Calculated properties

Q: What does r2SCAN on HSE06 geometries give for Hg on Hf's site in monoclinic HfO2 [P21/c] (charge -1, spin 1/2, about C1 symmetry, nucleus: O with 3 Hf at 2.05 to 2.14 Å, 2.67 Å from the atom with the most spin) (remark: in a test radical the isotropic part was over 25% off the all-electron value)?
A: The ¹⁷O isotropic hyperfine coupling constant is -5.43 MHz and the ¹⁷O anisotropic hfi parameter (A∥ − a)/2 is -5.29 MHz.